DFT results

CuCr4TiSe8 (copper chromium titanium selenide) (space group F-43m) by r2SCAN meta-GGA -> average partial charge on copper by Bader partitioning 0.48 e, average partial charge on chromium by Bader partitioning 1.25 e, average partial charge on titanium by Bader partitioning 1.58 e, average partial charge on selenium by Bader partitioning -0.88 e
β-CdP2 (space group P43212) by r2SCAN meta-GGA -> average partial charge on cadmium by Bader partitioning 0.64 e, average partial charge on phosphorus by Bader partitioning -0.32 e
VFeAs2 (space group Pmc21) by r2SCAN meta-GGA -> average partial charge on vanadium by Bader partitioning 1.14 e, average partial charge on iron by Bader partitioning 0.59 e, average partial charge on arsenic by Bader partitioning -0.86 e
Sr3Pa2MgP6 (strontium protactinium magnesium phosphide) (space group C2/m) by r2SCAN+rVV10 -> average partial charge on strontium by Bader partitioning 1.43 e, average partial charge on protactinium by Bader partitioning 2.03 e, average partial charge on magnesium by Bader partitioning 1.67 e, average partial charge on phosphorus by Bader partitioning -1.67 e
Nd2Co2Al (space group Immm) by r2SCAN meta-GGA -> average partial charge on neodymium by Bader partitioning 1.21 e, average partial charge on cobalt by Bader partitioning -1.30 e, average partial charge on aluminum by Bader partitioning 0.20 e
HfPdAl (space group P-62m) by r2SCAN meta-GGA -> average partial charge on hafnium by Bader partitioning 1.64 e, average partial charge on palladium by Bader partitioning -2.75 e, average partial charge on aluminum by Bader partitioning 1.11 e
Ba-Mg-Al compound Ba2MgAl2 (space group C2/m) by r2SCAN meta-GGA -> average partial charge on barium by Bader partitioning 1.06 e, average partial charge on magnesium by Bader partitioning 1.05 e, average partial charge on aluminum by Bader partitioning -1.59 e
RbCd4As2P (space group R-3m) by r2SCAN+rVV10 -> average partial charge on rubidium by Bader partitioning 0.76 e, average partial charge on cadmium by Bader partitioning 0.54 e, average partial charge on arsenic by Bader partitioning -0.91 e, average partial charge on phosphorus by Bader partitioning -1.07 e